DFT results

Nb6CP2 (#12), neutral missing Nb atom (VNb) (14-fold site), 27-atom cell, from the pure elements / r2SCAN-L (remark: doubtful: it includes the strain energy of another functional's geometry) / defect formation energy: 3.08 eV
Zn2CdS3 (#157), (10-10) surface, 17.5 Å film / DFT (PBEsol) / calculated band gap: 1.90 eV
GaNb4C3 (#194) / HSE06 hybrid DFT / density of states within about 0.4 eV of the Fermi level: 0.249 states/eV per atom / shear modulus (Hill average): 158.9 GPa / Young's modulus (Hill average): 390.8 GPa / elastic constant C11: 465.7 GPa / elastic constant C12: 141.0 GPa / elastic constant C13: 148.9 GPa
AlAg2La8 (#12) / DFT (PBEsol) / elastic Debye temperature: 135.8 K
RuLa5Te4 (#87), (001) surface, 6.4 Å film / vdW-DF3-opt2 / calculated band gap: 0.00 eV
LiCsI2 (#129), (001) surface, 10.5 Å film / PBEsol+SOC / electron affinity: 1.78 eV
Au2Pd9Mn (#123), Au-site Zn (ZnAu), 1 in 4 / r2SCAN meta-GGA (remark: doubtful) / net spin moment of the cell: 11.35 μB
ZrNb3Ta2Au4 (Amm2) / HSE12 / density of states within about 0.4 eV of the Fermi level: 0.477 states/eV per atom / energy of mixing from Nb2TaAu2 and Zr2TaAu2 in the I4/mmm structure: 0.394 meV/atom
AlAuTi (#187), (11-20) surface, 8.7 Å film / r2SCAN meta-GGA / surface energy: 1.80 J/m²
beta-CdUO4, (010) surface, 10.6 Å film / DFT (PBEsol) / ionization potential: 6.77 eV
Al2PSb (#122), (110) surface, 10.3 Å film / r2SCAN meta-GGA / ionization potential: 5.48 eV
CsZnInP2 (C2/m), (100) surface, 13.3 Å film / r2SCAN meta-GGA / surface energy: 0.46 J/m²
Li5NBr2 (#71), (010) surface, 6.0 Å film / optB88-vdW / electron affinity: 2.50 eV
Ir2MnHf (#225) / r2SCAN meta-GGA / spin polarisation near the Fermi level: 44.69 % / largest spin moment on one atom: 4.156 μB
AlFeCo2 (#139) / MACE-MPA-0 (machine-learned potential) / shear modulus (Hill average): 99.89 GPa / Young's modulus (Hill average): 260.0 GPa / elastic constant C11: 294.2 GPa / elastic constant C12: 180.3 GPa / elastic constant C44: 145.5 GPa / Poisson's ratio (Hill average): 0.301
Rh5Ir3 (#123) / DFT (PBEsol) (remark: without LO-TO splitting) / top optical phonon: 228 cm⁻¹
Co4FeMn5 (#123) / PBEsol+DMFT / largest lasting moment of a d shell in the paramagnet: 3.237 μB / largest instantaneous moment of a d shell: 3.467 μB
YZrCo2 (P4/mmm) / r2SCAN meta-GGA / density of states within about 0.4 eV of the Fermi level: 0.475 states/eV per atom / spin polarisation near the Fermi level: 35.54 % / largest spin moment on one atom: 1.371 μB
SnZnCuAgSe4 (#82), Sn-site Hf (HfSn), 1 in 4 / r2SCAN meta-GGA / substitution energy: -2.36 eV
Sc6Sb2As3Te (#12), neutral missing Sb atom (VSb), 36-atom cell, from the pure elements / r2SCAN meta-GGA / defect formation energy: 2.97 eV
CdCs3H5 (#140) / HSE06 hybrid DFT / calculated widest gap near the Fermi level: 3.646 eV / calculated gap between filled and empty levels: 3.646 eV
Pt12TaY3 (#123), neutral missing Y atom (VY) (site 2 of 2), 32-atom cell, from the pure elements / HSE06 hybrid DFT (remark: doubtful: it includes the strain energy of another functional's geometry) / defect formation energy: 6.27 eV
Pb7S3Se4 (#12), S-site Cl (ClS) (site 1 of 2), 1 in 9 / DFT (PBEsol) / calculated gap between filled and empty levels: 0.000 eV
NiAuSnBi (P3m1), (11-20) surface, 8.4 Å film / DFT (PBEsol) / surface energy: 0.87 J/m²
Ti2ScNaO6 (#146) / r2SCAN meta-GGA / lattice constant a: 5.256 Å / lattice constant c: 13.72 Å / density: 3.941 g/cm³ / mean distance to the nearest neighbour: 1.931 Å / mean distance from Ti to its 3 nearest neighbours: 1.867 Å
WNb3Se8, isolated sheet / r2SCAN meta-GGA / density of states within about 0.4 eV of the Fermi level: 0.496 states/eV per atom
zirconium chloride (ZrCl4) (#13) / rev-vdW-DF2 / energy of formation: -1.98 eV per atom [experiment: formation enthalpy -981.1 kJ/mol]
spinel cobalt orthogermanate / DFT-LDA / density of states within about 0.4 eV of the Fermi level: 0.646 states/eV per atom / spin polarisation near the Fermi level: -96.27 % / largest spin moment on one atom: 2.517 μB [experiment: ordered moment 3.2 μB (cubic, for Co, 4.2 K)]
Mn3B2 (#127) / PBEsol+DMFT / largest lasting moment of a d shell in the paramagnet: 1.102 μB / largest instantaneous moment of a d shell: 2.211 μB / mass enhancement of the quasiparticles: 2.509
In6Ag3Au3Ni2Cu (#146) / GAM / density of states within about 0.4 eV of the Fermi level: 0.407 states/eV per atom
nickel(II) selenite (NiSeO3) (#62) / BEEF-vdW (remark: not the ground state) / net moment: 0.40 μB per atom
Al6WNb (#12) / PET-OMat-S (machine-learned potential) / shear modulus (Hill average): 86.77 GPa / Young's modulus (Hill average): 213.7 GPa / Poisson's ratio (Hill average): 0.231 / longitudinal speed of sound in a polycrystal: 6.516 km/s / transverse speed of sound in a polycrystal: 3.852 km/s / elastic Debye temperature: 508.8 K